First-principles data

* Sc-Co-Sn compound Sc5Co4Sn [P4/mmm], (110) facet, film thickness 6.5 Å: HSE12s (remark: doubtful: it includes the strain energy of another functional's geometry) E_surf 1.36 J m⁻²
* TlCuZrSe3 [Cmcm], (110) surface, 7.4 Å film: LDA (remark: doubtful: it includes the strain energy of another functional's geometry) E_surf 0.53 J m⁻²
* Sc3GeS2 [P-3m1], (11-20) surface, 5.6 Å film: LDA (remark: doubtful: it includes the strain energy of another functional's geometry) E_surf 1.54 J m⁻²
* Rh-Pd compound RhPd5 [P4/mmm], (110) facet, film thickness 3.9 Å: r2SCAN+D3(BJ)-ATM E_surf 2.10 J m⁻²
* Ca-Rh-Ir-Sn compound CaRhIrSn2 [P4/nmm], (100) facet, film thickness 8.8 Å: r²SCAN E_surf 1.06 J m⁻²
* Y3Ru2Au [P4/mmm], (110) surface, 12.0 Å film: HSE06 (remark: doubtful: it includes the strain energy of another functional's geometry) E_surf 1.50 J m⁻²
* HfIn2SiO7(010) surface [Cm], film thickness 4.4 Å: HISS (remark: doubtful: it includes the strain energy of another functional's geometry) E_surf 1.29 J m⁻²
* TiTa2NbC4 [P4mm], (110) surface, 4.4 Å film: BEEF-vdW (remark: doubtful: it includes the strain energy of another functional's geometry) E_surf 1.83 J m⁻²
* GaZn2NO2(100) surface [Cmc21], film thickness 9.6 Å: vdW-DF3-opt1 (remark: doubtful: it includes the strain energy of another functional's geometry) E_surf 1.01 J m⁻²
* Lu-Ir-Sn compound LuIrSn [P-62m], (10-10) facet, film thickness 6.4 Å: HSE06 (remark: doubtful: it includes the strain energy of another functional's geometry) E_surf 1.58 J m⁻²
* Zr4AuGa [P4/mcc], (101) surface, 8.4 Å film: PBEsol E_surf 1.74 J m⁻²
* θ-TaN(11-20) surface [P-6m2], film thickness 7.3 Å: SevenNet-0 (machine-learned potential) E_surf 2.02 J m⁻²